First-principles data

1. HfZr2N (R-3m): r2SCAN density of states within about 0.4 eV of the Fermi energy 0.871 states/eV per atom
2. SrCu2O3 (No. 65), point defect K_Sr, site fraction 1/9: SOGGA density of states within about 0.4 eV of the Fermi energy 0.305 states/eV per atom
3. Nb2V2C3 (No. 160), point defect N_C (site 1 of 3), site fraction 1/12: r2SCAN density of states within about 0.4 eV of the Fermi energy 0.530 states/eV per atom
4. Zr4CN3 (P-1), neutral Zr vacancy (site 5 of 5), 32-atom cell: PBEsol density of states within about 0.4 eV of the Fermi energy 0.239 states/eV per atom
5. Ba2Au2SnAs (P-6m2), neutral Ba vacancy, 24-atom cell: PBEsol density of states within about 0.4 eV of the Fermi energy 0.538 states/eV per atom
6. Nb4AlGeC2 (No. 187), point defect Va_Nb^{0} (site 2 of 2), calculated in a cell of 32 atoms: BEEF-vdW density of states within about 0.4 eV of the Fermi energy 0.476 states/eV per atom
7. Zr6NbRh5 (No. 12), point defect Sc_Zr (next to 2 Nb and 6 Rh), site fraction 1/12: PBEsol density of states within about 0.4 eV of the Fermi energy 0.734 states/eV per atom
8. Mg5Si3 (No. 140): r2SCAN density of states within about 0.4 eV of the Fermi energy 0.281 states/eV per atom
9. α-TiAu: r2SCAN density of states within about 0.4 eV of the Fermi energy 0.529 states/eV per atom
10. Fe3Ni2Cu (No. 5): PBEsol density of states within about 0.4 eV of the Fermi energy 0.961 states/eV per atom, spin polarisation in the vicinity of the Fermi level -46.34 %, largest local magnetic moment (spin contribution) 2.577 Bohr magnetons
11. MgVRu2 (P4/mmm), neutral V vacancy, 32-atom cell: r2SCAN+rVV10 density of states within about 0.4 eV of the Fermi energy 0.791 states/eV per atom
12. LiTcF6 (No. 225): r2SCAN density of states within about 0.4 eV of the Fermi energy 0.999 states/eV per atom
13. Ba2AuSe (No. 63), point defect Cl_Se, site fraction 1/8: r2SCAN density of states within about 0.4 eV of the Fermi energy 0.603 states/eV per atom
14. MgRh3B (Amm2), neutral B interstitial, 30-atom cell: r2SCAN density of states within about 0.4 eV of the Fermi energy 0.568 states/eV per atom
15. Ti3NbC2N2 (No. 160): BEEF-vdW density of states within about 0.4 eV of the Fermi energy 0.386 states/eV per atom
16. Fe2CoSn3 (No. 65): r2SCAN density of states within about 0.4 eV of the Fermi energy 0.617 states/eV per atom, spin polarisation in the vicinity of the Fermi level -32.13 %, largest local magnetic moment (spin contribution) 2.694 Bohr magnetons